We ran ωB97M-V//ωB97X-D3(BJ) on gaseous MoCp2Cl (name: chlorobis(cyclopentadienyl)molybdenum) and found that its ΔE for anion relaxation from the neutral equilibrium structure is -0.30 eV.
We ran ωB97M-V//ωB97X-D3(BJ) on gaseous NiOCl (name: chlorooxonickel) and found that its ΔE for anion relaxation from the neutral equilibrium structure is -0.02 eV.
When gaseous Cr(CO)4 (name: tetracarbonylchromium) is calculated with ωB97M-V//ωB97X-D3(BJ), the ΔE for anion relaxation from the neutral equilibrium structure is -0.17 eV.
When gaseous HfCpH2 (name: (cyclopentadienyl)dihydridohafnium) is calculated with ωB97M-V//ωB97X-D3(BJ) (remark: a ground state's spin is unsure), the ΔE for anion relaxation from the neutral equilibrium structure is -0.07 eV.
We ran ωB97M-V//ωB97X-D3(BJ) on gaseous In(allyl)Me (name: (allyl)(methyl)indium) (remark: a structure keeps a stray imaginary mode) and found that its ΔE for anion relaxation from the neutral equilibrium structure is -0.41 eV.
When gaseous HfH2Cl (name: chlorodihydridohafnium) is calculated with ωB97M-V//ωB97X-D3(BJ) (remark: spin-contaminated), the ΔE for anion relaxation from the neutral equilibrium structure is -0.09 eV.
We ran ωB97M-V//ωB97X-D3(BJ) on gaseous WBr2 (name: tungsten dibromide) (remark: a ground state's spin is unsure) and found that its ΔE for anion relaxation from the neutral equilibrium structure is -0.33 eV.
When gaseous RuMeF2 (name: difluoro(methyl)ruthenium) is calculated with ωB97M-V//ωB97X-D3(BJ), the ΔE for anion relaxation from the neutral equilibrium structure is -0.11 eV.
We ran ωB97M-V//ωB97X-D3(BJ) on gaseous MoO(acac)2 (name: bis(acetylacetonato)oxomolybdenum) (remark: a ground state's spin is unsure) and found that its ΔE for anion relaxation from the neutral equilibrium structure is -0.09 eV.
When gaseous MoOS2 (name: oxodisulfidomolybdenum) is calculated with ωB97M-V//ωB97X-D3(BJ), the ΔE for anion relaxation from the neutral equilibrium structure is -0.36 eV.
When gaseous AuI2 (name: gold diiodide) is calculated with ωB97M-V//ωB97X-D3(BJ), the ΔE for anion relaxation from the neutral equilibrium structure is -0.11 eV.
We ran ωB97M-V//ωB97X-D3(BJ) on gaseous XeF3 (name: xenon trifluoride) and found that its ΔE for anion relaxation from the neutral equilibrium structure is -0.46 eV.
When gaseous MoF4(OH) (name: tetrafluoro(hydroxo)molybdenum) is calculated with ωB97M-V//ωB97X-D3(BJ), the ΔE for anion relaxation from the neutral equilibrium structure is -0.65 eV.
When gaseous Co(OH) (name: hydroxocobalt) is calculated with ωB97M-V//ωB97X-D3(BJ) (remark: spin-contaminated), the ΔE for anion relaxation from the neutral equilibrium structure is -0.06 eV.
When gaseous ZrFCl2 (name: dichlorofluorozirconium) is calculated with ωB97M-V//ωB97X-D3(BJ) (remark: a ground state's spin is unsure), the ΔE for anion relaxation from the neutral equilibrium structure is -0.08 eV.
When gaseous Mo(C4H6)(CO)2 (name: (butadiene)dicarbonylmolybdenum) is calculated with ωB97M-V//ωB97X-D3(BJ), the ΔE for anion relaxation from the neutral equilibrium structure is -0.19 eV.
When gaseous Sn(NH2)3 (name: triamidotin) is calculated with ωB97M-V//ωB97X-D3(BJ), the ΔE for anion relaxation from the neutral equilibrium structure is -0.57 eV.
We ran ωB97M-V//ωB97X-D3(BJ) on gaseous MnI3 (name: manganese triiodide) (remark: spin-contaminated) and found that its ΔE for anion relaxation from the neutral equilibrium structure is -1.19 eV.
We ran ωB97M-V//ωB97X-D3(BJ) on gaseous Ir(hfac) (name: (hexafluoroacetylacetonato)iridium) (remark: spin-contaminated) and found that its ΔE for anion relaxation from the neutral equilibrium structure is -0.32 eV.
When gaseous RhI (name: rhodium monoiodide) is calculated with ωB97M-V//ωB97X-D3(BJ), the ΔE for anion relaxation from the neutral equilibrium structure is 0.00 eV.
When gaseous RuBr4 (name: ruthenium tetrabromide) is calculated with ωB97M-V//ωB97X-D3(BJ) (remark: a ground state's spin is unsure), the ΔE for anion relaxation from the neutral equilibrium structure is -0.93 eV.
When gaseous PtOCl2 (name: dichlorooxoplatinum) is calculated with ωB97M-V//ωB97X-D3(BJ) (remark: a ground state's spin is unsure), the ΔE for anion relaxation from the neutral equilibrium structure is -0.19 eV.
When gaseous Mo(allyl) (name: (allyl)molybdenum) is calculated with ωB97M-V//ωB97X-D3(BJ) (remark: a ground state's spin is unsure), the ΔE for anion relaxation from the neutral equilibrium structure is -0.03 eV.
We ran ωB97M-V//ωB97X-D3(BJ) on gaseous AsBr2 (name: arsenic dibromide) (remark: a ground state's spin is unsure) and found that its ΔE for anion relaxation from the neutral equilibrium structure is -0.18 eV.